First-principles data

formula; system; functional; Si-Cl separation at the saddle point (bond formed in the reaction) [angstrom]; r(Cl-C) at the TS, bond broken [angstrom]; lower bound on ν‡, the imaginary frequency at the saddle point [cm^-1]
Si(100)(2×1)-Cl, one Cl atop each dimer atom; etch step (*Si)2(*SiCl)Si• + CH3Cl(g) → (*Si)2(*SiCl)SiCl + CH3(g) (the dangling bond taking Cl from CH3Cl), surface unit cell of 1.18 nm²; r2SCAN+rVV10; 2.36; 2.03; 331